According to PBEsol on HSE06 geometries, the Zr_Hf–Sn_Hf center in m-hafnium oxide (charge -1, spin 1/2, about C1 symmetry, nucleus: O with 3 Hf at 2.10 to 2.21 Å and 1 Sn at 2.35 Å, 2.35 Å from the atom with the most spin) (remark: this charge is never the stable one) has a ¹⁷O isotropic hyperfine coupling constant of -51.4 MHz, an electron–nuclear dipolar coupling constant T for ¹⁷O (A∥ = A_iso + 2T) of -5.61 MHz, a C_Q(¹⁷O) of -1.54 MHz and a N↑ − N↓ in the atom's Voronoi cell of 0.054 electrons.